Crystal & Symmetry & System & Theory & Remark & Result \\
\hline
α-alumina & - & La–C defect pair (La(Al)–C(Al)), minimum-energy configuration at every charge state & DD-r2SCAN & the supercell may bias an open shell's anisotropy; not checked against measurements & minimum principal component of the elastic dipole tensor for q = 0 (positive = expansive) 19.3 eV; intermediate eigenvalue of the elastic dipole tensor in charge state 0 (positive for lattice expansion) 33.2 eV; maximum eigenvalue of the elastic dipole tensor Pij for q = 0 (positive = expansive) 51.0 eV \\
monoclinic hafnium oxide & P2_1/c & H–Ba defect pair (H(i)–Ba(Hf)), minimum-energy configuration at every charge state & hybrid DFT (HSE06) & not checked against measurements & lowest of the three principal elastic dipole components, charge -3, Fermi level pinned to the VBM (positive = lattice dilation) 22.4 eV; middle eigenvalue of the elastic dipole tensor, charge state -3, EF at the valence band maximum (positive for lattice expansion) 26.3 eV; elastic dipole tensor, max. principal value (q = -3, EF at VBM, > 0 for expansion) 37.4 eV \\